DFT results

| compound | space group | case | method | remark | result |
|---|---|---|---|---|---|
| Ca₆Bi₂O | Fm3̄m, No. 225 | - | r2SCAN meta-GGA | - | density of states within about 0.2 eV of the Fermi level 0.762 states/eV per atom |
| InCuO | Cmme | at 2.5 GPa | r2SCAN meta-GGA | - | density of states within about 0.2 eV of the Fermi level 0.117 states/eV per atom |
| Sr₂HfSnSe₆ | P4mm, No. 99 | - | TASK | - | density of states within about 0.2 eV of the Fermi level 0.351 states/eV per atom |
| HfVSb | I4/mmm, No. 139 | (110)-plane biaxial strain: -0.5% | revTPSS | - | density of states within about 0.2 eV of the Fermi level 0.540 states/eV per atom |
| TaNiSi₃ | Cmmm, No. 65 | - | GGA-PBEsol | - | density of states within about 0.2 eV of the Fermi level 0.477 states/eV per atom |
| Sr₂WInO₆ | Fm3̄m, No. 225 | - | LDA (VWN) | doubtful: the average over energy may be far from the value at the Fermi level itself, and can even change the other way | density of states within about 0.2 eV of the Fermi level 0.733 states/eV per atom |
| Ta₂CrMo | P4/mmm, No. 123 | - | GGA-PBEsol | - | density of states within about 0.2 eV of the Fermi level 0.834 states/eV per atom; mean Fermi velocity 5.552 10⁵ m/s |
| Fe₃NiSi₄ | R3, No. 146 | - | GGA-PBEsol | - | density of states within about 0.2 eV of the Fermi level 0.496 states/eV per atom; spin polarisation near the Fermi level -54.61 %; largest spin moment on one atom 0.652 μB; magnetocrystalline anisotropy (positive for an easy axis) -0.014 meV/atom; magnetocrystalline anisotropy per volume (positive for an easy axis) -0.204 MJ/m³; orbital moment of the most magnetic element 0.016 μB |